DFT results

Task: estimate the r2SCAN result for the (V_Ga–Al_Ga) defect complex in GaN.
Answer: E_bind for Al_Ga⁰ + V_Ga⁺¹ -> (Al_Ga-V_Ga)⁺¹ (> 0 is attractive) -0.01 eV, E_bind for Al_Ga⁰ + V_Ga⁰ -> (Al_Ga-V_Ga)⁰ (> 0 is attractive) 0.01 eV, E_bind for Al_Ga⁰ + V_Ga⁻¹ -> (Al_Ga-V_Ga)⁻¹ (> 0 is attractive) 0.06 eV, E_bind for Al_Ga⁰ + V_Ga⁻² -> (Al_Ga-V_Ga)⁻² (> 0 is attractive) 0.08 eV and E_bind for Al_Ga⁰ + V_Ga⁻³ -> (Al_Ga-V_Ga)⁻³ (> 0 is attractive) 0.07 eV

Q: What does r2SCAN give for monoclinic Nb2CuO6(001) surface (terminated by O over 2 O)?
A: The local magnetic moment of the topmost Cu atoms is 0.65 μ_B.